Calculated properties

- C2F4 [#14], 2 GPa: HSE06+D3 (remark: doubtful) mh* (harmonic average over directions) 4.233 m_e
- CsVN2 [#227]: PBEsol (remark: doubtful) mh* (harmonic average over directions) 0.252 m_e
- CaZrPb2O6 [F-43m]: PBEsol (remark: doubtful) mh* (harmonic average over directions) 1.483 m_e
- tetragonal scheelite BiVO4 [#88], +0.8% biaxial strain parallel to (001): WC mh* (harmonic average over directions) 1.178 m_e
- α-CdP2, +1% biaxial strain parallel to (100): MVS mh* (harmonic average over directions) 0.605 m_e
- K2AlGaS4 [#5]: r²SCAN (remark: doubtful) mh* (harmonic average over directions) 2.664 m_e
- YBO2Se [Cmc21], +1.2% uniaxial strain along [010]: PBEsol (remark: doubtful) mh* (harmonic average over directions) 0.664 m_e
- Ba2SrTa2O8 [#166]: mBJ (remark: doubtful) mh* (harmonic average over directions) 3.432 m_e
- InB2N3 [#176], 3 GPa: vdW-DF2 mh* (harmonic average over directions) 1.852 m_e
- Pb4GeSe5 [#79]: r²SCAN mh* (harmonic average over directions) 0.233 m_e
- C8H8OS2 [#2]: r2SCAN+D3(BJ)-ATM mh* (harmonic average over directions) 4.535 m_e
- Hf2N2Se [Immm]: GLLB-SC mh* (harmonic average over directions) 0.342 m_e
- ZnTe [#166]: mTASK mh* (harmonic average over directions) 0.406 m_e; vs experimental value: ZnTe (phase not stated): hole mass 0.6 m_e (300 K, zincblende and wurtzite not distinguished)
- PSF3 [#31], 2 GPa: r2SCAN+D3(BJ) mh* (harmonic average over directions) 1.631 m_e
- MgCd3Zn2S6 [P3m1]: TASK mh* (harmonic average over directions) 0.662 m_e
- Na2AuGaF6 [C2/m], +1% biaxial strain in the (100) plane: GLLB-SC (remark: doubtful) mh* (harmonic average over directions) 7.869 m_e